Calculated properties

harmonic transition-state theory on rev-vdW-DF2 predicts that dissociation of adsorbed cyclo[CH(SiCl3)CHCHCHCH] into adsorbed cyclo[CH(SiCl2)CHCHCHCH] and adsorbed Cl on the Mo/Si-terminated tetragonal MoSi2(110) slab (remark: this method missed its lab check on barriers; the barrier may be far too high, as the path may not begin at the reactant's lowest pose; DFT didn't follow the whole path; the saddle is mainly another motion than the bond's breaking) has a log10 k_fwd (s⁻¹) at 200 °C of 7.8, a log10 k_fwd (s⁻¹) at 300 °C of 8.5, a log10 k_fwd (s⁻¹) at 400 °C of 9.1, a lg(k_rev/s⁻¹) at 300 °C, site-normalised, unit coverages of -5.1 and a log10 of the reactive sticking coefficient at 300 °C of 0.0.
harmonic transition-state theory on optB88-vdW//rev-vdW-DF2 gives IrCl(CO)3* + Zn* → Ir(CO)3* + ZnCl* on Ir(111) predosed to 15.5 Zn per nm² (1.03 nm² cell) (remark: the same calculation in rev-vdW-DF2 missed its lab check on clean surfaces' barriers; it may split as it lands; the barrier may be too low, as DFT didn't follow the whole path; DFT didn't follow the whole path; may be too fast, as any rise to the separated fragments isn't counted) a log10 of the forward rate constant in s⁻¹ at 200 °C, per site at unit coverages of 11.1, a log10 of the forward rate constant in s⁻¹ at 300 °C, per site at unit coverages of 11.3 and a log10 of the forward rate constant in s⁻¹ at 400 °C, per site at unit coverages of 11.4.